Computed values

Rh₄Sn₅ [Fmmm] | BEEF-vdW | near-Fermi-level density of states (DOS, window half-width ≈ 0.4 eV): 0.418 states/eV per atom
BaNi₄Au₈ [I4/mmm], neutral O interstitial (Oᵢ), 26 atoms per supercell | BEEF-vdW | near-Fermi-level density of states (DOS, window half-width ≈ 0.4 eV): 0.830 states/eV per atom